Computed values

Formula; System; Functional; Remark; Log10 of the net rate per site in s⁻¹, ignoring competing reactions (150 °C); Log10 of the net rate per site in s⁻¹, ignoring competing reactions (250 °C); Log10 of the net rate per site in s⁻¹, ignoring competing reactions (350 °C); Log10 of the net rate per site in s⁻¹, ignoring competing reactions (450 °C)
amorphous HfO2 with 6.7×10¹⁴ OH/cm²; "reaction OH* + PhPO3H2 → C6H6O3P* + H2O (with further changes of bonds; PhPO3H2 = phenylphosphonic acid), 1.19 nm² surface unit cell, gas-phase pressure of 10 Pa"; transition-state theory on HSE06-D3(BJ)//r²SCAN+rVV10; "r2SCAN+rVV10 missed its lab check on sticking probabilities; one patch of a glass that a learned potential made; other bonds change too; with estimated vibrations"; 4.3; 4.3; 4.2; 4.2